Simulation summary

first intermediate in the cleavage of the Ge–Si bond of the SiGe cluster model Ge(SiH₃)(OH)₂-SiH₃ by HF in aqueous solution, 3 further explicit waters, etchant at 1 mol/L, associative path; at this point: adduct by ωB97M-V/SMD//B3LYP-D4 → Wiberg bond index of the Ge–Si bond to the leaving group 0.94, IAO charge on the central Ge atom 0.89 e, IAO charge q(Si) of the leaving atom 0.41 e, WBI of the newly formed Ge–F bond 0.33
the transition state in the aqueous cleavage of the Ge-Si bond of GeH2-Si on an edge of a ten-atom cage cut from silicon and capped with H, as on a (100) face, with Si elsewhere (a cluster model of SiGe) by HF, 3 further explicit waters, etchant at 1 mol/L, direct path with no adduct; at this point: Ge-F forms, Ge-Si breaks and 4 H transfers by ωB97M-V/SMD//B3LYP-D4 → Wiberg bond index of the Ge–Si bond to the leaving group 0.13, IAO charge on the central Ge atom 0.65 e, IAO charge q(Si) of the leaving atom -0.24 e, WBI(Ge–F, forming) 0.50
the second transition state in the aqueous cleavage of the Ge-Si bond of GeHF2-SiH3 (a cluster model of SiGe) by water, 3 further explicit waters, in pure water, associative path; at this point: Ge-Si breaks and H transfer by ωB97M-V/SMD//B3LYP-D4 → Wiberg bond index of the Ge–Si bond to the leaving group 0.07, IAO charge on the central Ge atom 1.60 e, IAO charge q(Si) of the leaving atom -0.21 e
first intermediate in the aqueous oxidation of the Ge-Si bond of Ge(OH)3-SiH3 (a cluster model of SiGe) by H2O2, 3 further explicit waters, etchant at 1 mol/L, multistep oxidation; at this point: with the bond whole by ωB97M-V/SMD//B3LYP-D4 → Wiberg bond index of the Ge–Si bond to the leaving group 0.82, IAO charge on the central Ge atom 1.25 e, IAO charge q(Si) of the leaving atom 0.58 e
first transition state in the aqueous oxidation of the Ge-Si bond of Ge(OH)3-SiH3 (a cluster model of SiGe) by HO2⁻, 3 further explicit waters, etchant at 1 mol/L, multistep oxidation; at this point: Si-O forms by ωB97M-V/SMD//B3LYP-D4 → Wiberg bond index of the Ge–Si bond to the leaving group 0.89, IAO charge on the central Ge atom 1.31 e, IAO charge q(Si) of the leaving atom 0.45 e
first intermediate in the aqueous oxidation of the Ge-Si bond of GeH(GeH3)(SiH3)-SiH3 (a cluster model of SiGe) by HO2⁻, 3 further explicit waters, etchant at 1 mol/L, multistep oxidation; at this point: with the bond whole by ωB97M-V/SMD//B3LYP-D4 → Wiberg bond index of the Ge–Si bond to the leaving group 0.62, IAO charge on the central Ge atom -0.23 e, IAO charge q(Si) of the leaving atom 0.76 e
second transition state in the aqueous oxidation of the Ge-Si bond of GeHF2-SiH3 (a cluster model of SiGe) by HO2⁻, 3 further explicit waters, etchant at 1 mol/L, multistep oxidation; at this point: Si-O forms, Ge-Si breaks and Ge-O breaks by ωB97M-V/SMD//B3LYP-D4 → Wiberg bond index of the Ge–Si bond to the leaving group 0.79, IAO charge on the central Ge atom 1.07 e, IAO charge q(Si) of the leaving atom 0.54 e
the second transition state in the aqueous cleavage of the Ge-Si bond of Ge(SiH3)(OH)2-SiH3 (a cluster model of SiGe) by F⁻ with NH4⁺, 3 further explicit waters, etchant at 1 mol/L, its parts already together, associative path; at this point: Ge-Si breaks by ωB97M-V/SMD//B3LYP-D4 → Wiberg bond index of the Ge–Si bond to the leaving group 0.11, IAO charge on the central Ge atom 1.32 e, IAO charge q(Si) of the leaving atom -0.28 e
IM2 (aqueous Ge–Si cleavage by HF₂⁻, Ge(OH)₂F-SiH₃ cluster model of SiGe), 3 further explicit waters, etchant at 1 mol/L, associative path; at this point: adduct by ωB97M-V/SMD//B3LYP-D4 → Wiberg bond index of the Ge–Si bond to the leaving group 0.89, IAO charge on the central Ge atom 1.42 e, IAO charge q(Si) of the leaving atom 0.36 e
first transition state in the aqueous oxidation of the Ge-Si bond of Ge(SiH3)(OH)2-SiH3 (a cluster model of SiGe) by HOCl, 3 further explicit waters, etchant at 1 mol/L, multistep oxidation; at this point: Si-O forms and 2 H transfers by ωB97M-V/SMD//B3LYP-D4 → Wiberg bond index of the Ge–Si bond to the leaving group 0.94, IAO charge on the central Ge atom 0.83 e, IAO charge q(Si) of the leaving atom 0.47 e
first transition state for Ge–Si bond cleavage in Ge(SiH₃)₂F-SiH₃ (SiGe cluster model) by HF in water, 3 further explicit waters, etchant at 1 mol/L, associative path; at this point: Ge-F forms and H transfer by ωB97M-V/SMD//B3LYP-D4 → Wiberg bond index of the Ge–Si bond to the leaving group 0.97, IAO charge on the central Ge atom 0.39 e, IAO charge q(Si) of the leaving atom 0.44 e, WBI(Ge–F, forming) 0.15
third transition state in the aqueous oxidation of the Ge-Si bond of Ge(SiH3)(OH)2-SiH3 (a cluster model of SiGe) by H2O2, 2 further explicit waters, etchant at 1 mol/L, multistep oxidation; at this point: Ge-O forms, Ge-Si breaks, O-O breaks and 3 H transfers by ωB97M-V/SMD//B3LYP-D4 → Wiberg bond index of the Ge–Si bond to the leaving group 0.37, IAO charge on the central Ge atom 0.63 e, IAO charge q(Si) of the leaving atom 0.84 e, WBI(Ge–O, forming) 0.18
first intermediate in the aqueous cleavage of the Ge-Si bond of Ge(SiH3)(OH)2-SiH3 (a cluster model of SiGe) by OH⁻ with N(CH3)4⁺, 3 further explicit waters, etchant at 1 mol/L, its parts already together, associative path; at this point: adduct by ωB97M-V/SMD//B3LYP-D4 → Wiberg bond index of the Ge–Si bond to the leaving group 0.93, IAO charge on the central Ge atom 0.86 e, IAO charge q(Si) of the leaving atom 0.38 e
first intermediate in the aqueous oxidation of the Ge-Si bond of Ge(OSiH3)3-SiH3 (a cluster model of SiGe under its native oxide) by H2O2, 3 further explicit waters, etchant at 1 mol/L, multistep oxidation; at this point: with the bond whole by ωB97M-V/SMD//B3LYP-D4 → Wiberg bond index of the Ge–Si bond to the leaving group 0.80, IAO charge on the central Ge atom 1.21 e, IAO charge q(Si) of the leaving atom 0.63 e